DFT results

r²SCAN ΔSCF on r²SCAN+rVV10 geometries gives an N atom (bonded to 2 C and Si) of intact adsorbed SiMe(NMe2)3 on bare Cu(111) (coverage 1.14 per nm²) (remark: not checked against measurements) an initial-state part of the N 1s shift (relative to N bonded to 2 C and Si in gaseous SiMe(NMe2)3, after adding the adsorbate-free surface's work function) of 2.28 eV.
r²SCAN molecular dynamics predicts that one impact of a neutral 25 eV Ar atom on Si(100)-(2×1), with one H on each dimer atom, after adding 2.5 HCl per nm² (incident along the normal, on a line that passes 0.89 Å from H 0.8 Å below the top and 0.40 Å from Si 2.1 Å below the top, slab at 0 K, depths below the host's highest atom, negative above it) (remark: one trajectory, not a mean) has a slab kinetic energy at 1.2 fs of 0.00 eV, a slab kinetic energy at 7.1 fs of 0.00 eV, a slab kinetic energy at 13.1 fs of 0.09 eV, a slab kinetic energy at 19 fs of 1.13 eV, a slab kinetic energy at 25.6 fs of 1.33 eV and a slab kinetic energy at 31.2 fs of 4.30 eV.
ωB97M-V/SMD//B3LYP-D4 predicts that the fourth transition state in the aqueous cleavage of the Zr-O bond of ZrF3-OSi(OH)3 (a cluster model of a silicate of Zr) by HF with H3O⁺ (3 further explicit waters, etchant at 1 mol/L, its parts already together, a path on which the metal first binds the new group; at this point: Zr-O breaks) has a Zr-O WBO (bond to leaving group) of 0.08, an IAO charge on the central Zr atom of 1.92 e and an IAO charge on the leaving O of -0.88 e.
r2SCAN meta-GGA predicts that the (111) surface of NiGa (Pm-3m) (Ni atom 1.29 Å beneath the outermost atom of a slab with a stepped cut, thickness 16.6 Å, in-plane cell 4.07 Å × 7.05 Å) has a Bader effective charge Q of -0.29 e and a d_min(Ni-Ga) of 2.463 Å.
RPBE on r²SCAN geometries predicts that a Li interstitial (Liᵢ) in IrSi (Pnma) (remark: not checked against measurements) has a heat of solution of Li from bulk lithium of 0.50 eV.
r²SCAN+rVV10 predicts that polar orthorhombic (Pca21) HfO₂ with Ba on 6.25% of the cation sites and Mo on 6.25% of the cation sites (0 GPa, Hf₂₈Ba₂Mo₂O₆₄ quasirandom supercell, single configuration) has an average polar anion displacement relative to the fluorite structure of 0.264 Å.
r²SCAN-D4/SMD//B3LYP-D4 predicts that Si–Si bond rupture in aqueous medium with OH⁻ as the etching species (silicon represented by the cluster SiF₃–SiH₂SiH₃) (3 additional explicit H₂O, etchant at 1 mol L⁻¹, associative reaction path) (remark: this method missed its lab check; no saddle was found, so a constrained structure stands in for it) has a relative Gibbs energy of TS1 (Si-O formation, 25 °C, separated reactants taken as zero) of 40.4 kJ/mol.
ωB97M-V/SMD//B3LYP-D4 predicts that TS2 of the HF₂⁻-mediated Si-Si bond cleavage in water for the silicon model cluster Si(OH)₃-SiF₃ (3 further explicit waters, etchant at 1 mol/L, associative path; at this point: Si-Si breaks) has a Si(central)–Si(leaving) Wiberg index of 0.40, an IAO charge on the central Si atom of 1.80 e and an IAO charge on the leaving Si of 1.18 e.
PBEsol with a finer k-mesh on r²SCAN+rVV10 geometries gives a shorted capacitor of monoclinic (P21/c) HfO2 (001) between RuAl(110) electrodes (8 cation planes thick, clamped to the polar phase's lattice, twofold axis a along the polar phase's long axis, CsCl-type RuAl strained to fit the film, abrupt single-domain model) (remark: not checked against measurements) an energy relative to the same capacitor with the film in the polar phase of -49 meV per formula unit.
RPBE//rev-vdW-DF2 predicts that the reaction SiH3CH3* → CH3* + SiH3* on Si-terminated tetragonal WSi2(112) precovered with 18.5 W per nm² (1.24 nm² cell) (remark: not checked against measurements; an adsorbed state may be short-lived; it may split as it lands; the layer is metastable) has a reaction energy with each species adsorbed separately of -0.71 eV.
r2SCAN meta-GGA gives GeTe (R3m) (polar rhombohedral structure, in biaxial tension in (10-10), equal strains in the plane, free along its normal) an E_strain at 0.8% biaxial strain of 0.7 meV/atom, an E_strain at 2% biaxial strain of 4.0 meV/atom and an E_strain at 4% biaxial strain of 14.7 meV/atom.
r²SCAN+rVV10 gives the reaction MeOH → OMe* + H* (dissociative adsorption) on (110) face of tungsten with 0.5 monolayer of atomic oxygen in a (2×1) superstructure on threefold-coordinated hollow sites (slab model with a 1.13 nm² lateral cell) (remark: not checked against measurements) an adsorption energy prior to reaction, negative for binding of -0.94 eV, a ΔE_rxn from the separated reactants to the product of -0.73 eV and an E_rxn at the most stable site found (product vs. separated reactants) of -2.22 eV.